Calculated properties

We ran r²SCAN on Br at an interstitial site in AlCo [Pm3̄m] (energetically preferred site, Br with 4 Co and 2 Al neighbors) (remark: run without spin, though r2SCAN would give the crystal moments) and found that its smallest ħω of the three localized Br modes in a rigid host lattice is 30 meV, its second-lowest of the three local vibrational mode energies of Br (host atoms fixed) is 37 meV and its highest of the three localised-mode energies of bromine (frozen host) is 40 meV.
We ran r²SCAN on Br at an interstitial site in Ti₂N [P4₂/mnm] (energetically preferred site, Br with 8 Ti and 4 N neighbors) and found that its smallest ħω of the three localized Br modes in a rigid host lattice is 18 meV, its second-lowest of the three local vibrational mode energies of Br (host atoms fixed) is 36 meV and its highest of the three localised-mode energies of bromine (frozen host) is 36 meV.
We ran r²SCAN on Br bound to the Si vacancy in TiSi [Pnma] (Br adjacent to 5 Ti and 2 Si) and found that its smallest ħω of the three localized Br modes in a rigid host lattice is 24 meV, its second-lowest of the three local vibrational mode energies of Br (host atoms fixed) is 25 meV and its highest of the three localised-mode energies of bromine (frozen host) is 31 meV.